Computed values

When HfAu₄Zn (Cmmm) is calculated with HSE03, the DOS within ~0.2 eV of EF is 0.294 states/eV per atom. We ran SCAN on MgLaSn (I4/mmm) (remark: doubtful: the average over energy may be far from the value at the Fermi level itself, and can even change the other way) and found that its DOS within ~0.2 eV of EF is 0.481 states/eV per atom. When Fe2Co3Pt (P4mm) is calculated with r2SCAN, the DOS within ~0.2 eV of EF is 0.808 states/eV per atom, the electron spin polarization in an energy window around EF is -69.67 % and the highest spin magnetic moment among all atomic sites is 3.134 μB. When Pt4AgTiCu4 (Pmmm) (at 20 GPa) is calculated with r2SCAN+rVV10, the DOS within ~0.2 eV of EF is 0.451 states/eV per atom. We ran r2SCAN on Nb₂Mn (I4/mcm) and found that its DOS within ~0.2 eV of EF is 1.038 states/eV per atom, its electron spin polarization in an energy window around EF is -8.52 % and its highest spin magnetic moment among all atomic sites is 2.258 μB. We ran HSE06 on Y2LuCrO (P4/mmm) (at 15 GPa) and found that its DOS within ~0.2 eV of EF is 0.566 states/eV per atom, its electron spin polarization in an energy window around EF is -9.96 % and its highest spin magnetic moment among all atomic sites is 4.224 μB. When NbCoMo₄ (Cmm2) (+1.6% biaxial strain in the (001) plane) is calculated with SCAN, the DOS within ~0.2 eV of EF is 0.729 states/eV per atom. When Pb₂CuAuO₄ (P4/mmm) (on the lattice of Ba2CuAuO4) is calculated with mBEEF, the DOS within ~0.2 eV of EF is 0.564 states/eV per atom. When Zr₄NiCo (I422) is calculated with PBEsol, the DOS within ~0.2 eV of EF is 1.148 states/eV per atom. When Sn₃Se₄Te₂ (P3m1) is calculated with rVV10, the DOS within ~0.2 eV of EF is 0.397 states/eV per atom, the G_VRH is 7.80 GPa, the VRH-averaged elastic modulus E is 21.36 GPa, the elastic stiffness constant C11 is 61.97 GPa, the elastic stiffness constant C12 is 27.82 GPa and the elastic stiffness constant C13 is 28.18 GPa. We ran PBEsol on Al₂BiSbTe₄ (P2/m) (at 3 GPa) and found that its DOS within ~0.2 eV of EF is 0.427 states/eV per atom. When AlScGa (P6₃/mmc) is calculated with N12, the DOS within ~0.2 eV of EF is 0.783 states/eV per atom. We ran r2SCAN on NbRu₃Si₄ (R3) and found that its DOS within ~0.2 eV of EF is 0.508 states/eV per atom. We ran PBEsol on CaIr₂SiGe (I4mm) (+1% biaxial strain in the (100) plane) and found that its DOS within ~0.2 eV of EF is 0.282 states/eV per atom, its E_strain is 2.736 meV atom⁻¹ and its avg. in-plane stress (+ = tension) is 2.501 GPa. We ran r2SCAN+SOC on Zr₆PtCu (Pm3̄) and found that its DOS within ~0.2 eV of EF is 1.147 states/eV per atom. We ran SCAN on IrNiGeSi (Pmn2₁) and found that its DOS within ~0.2 eV of EF is 0.165 states/eV per atom. When A15 Ti₃Hg (Pm3̄n) is calculated with rMS-RPBEl, the DOS within ~0.2 eV of EF is 0.836 states/eV per atom. When Sc₃Pd₂Au (P4/mmm) is calculated with LDA, the DOS within ~0.2 eV of EF is 0.778 states/eV per atom. We ran PBEsol on ZnAsTe (Pmn2₁) (on the lattice of CoAsTe) and found that its DOS within ~0.2 eV of EF is 0.384 states/eV per atom, its direction-averaged ωp is 5.835 eV and its direction-averaged ρλ is 12.24 10⁻¹⁶ Ω m². We ran LDA (VWN) on Cu2NiIn (P4/mmm) and found that its DOS within ~0.2 eV of EF is 0.484 states/eV per atom and its average Fermi velocity is 5.961 10⁵ m/s. When Ta₂Nb₄C₃ (P3̄m1) is calculated with LDA (VWN), the DOS within ~0.2 eV of EF is 0.331 states/eV per atom. When YSn (Cmcm) is calculated with HSE06, the DOS within ~0.2 eV of EF is 0.438 states/eV per atom and the average Fermi velocity is 5.876 10⁵ m/s. When SnCoGe (F4̄3m) is calculated with MS0, the DOS within ~0.2 eV of EF is 0.505 states/eV per atom and the average Fermi velocity is 5.910 10⁵ m/s. We ran r2SCAN on MgSc₂Hf (P4/mmm) and found that its DOS within ~0.2 eV of EF is 0.878 states/eV per atom, its average Fermi velocity is 2.520 10⁵ m/s, its direction-averaged ωp is 2.986 eV, its free-carrier plasma energy in the ab plane is 3.472 eV, its Drude plasma energy ħω_p along the c axis is 1.625 eV and its direction-averaged ρλ is 17.89 10⁻¹⁶ Ω m². When Ag2Au (I4/mmm) (on the lattice of Pd2Au) is calculated with LDA, the DOS within ~0.2 eV of EF is 0.251 states/eV per atom and the average Fermi velocity is 12.60 10⁵ m/s. When trigonal BaSi2 (P-3m1) (at 1 GPa) is calculated with r2SCAN, the DOS within ~0.2 eV of EF is 0.292 states/eV per atom, the average Fermi velocity is 5.721 10⁵ m/s, the G_VRH is 42.96 GPa, the VRH-averaged elastic modulus E is 103.9 GPa, the elastic stiffness constant C11 is 128.0 GPa and the elastic stiffness constant C12 is 35.96 GPa. When MgCuZn₂ (I4̄m2) (on the lattice of MgAgZn2) is calculated with WC, the DOS within ~0.2 eV of EF is 0.275 states/eV per atom and the average Fermi velocity is 10.34 10⁵ m/s. When Ru₃Zn (P6̄m2) is calculated with HISS, the DOS within ~0.2 eV of EF is 0.379 states/eV per atom and the average Fermi velocity is 7.343 10⁵ m/s. When Ca2ScC3 (Immm) is calculated with PBEsol, the DOS within ~0.2 eV of EF is 0.337 states/eV per atom, the direction-averaged ωp is 3.157 eV and the direction-averaged ρλ is 22.72 10⁻¹⁶ Ω m². When Ag₂GeSiTe₄ (Fmm2) is calculated with LDA, the DOS within ~0.2 eV of EF is 0.061 states/eV per atom. When Ba₂Ag₂Al (Immm) is calculated with r2SCAN+SOC, the DOS within ~0.2 eV of EF is 0.677 states/eV per atom. When ZrTa3Ge2 (Fmm2) is calculated with WC, the DOS within ~0.2 eV of EF is 0.579 states/eV per atom.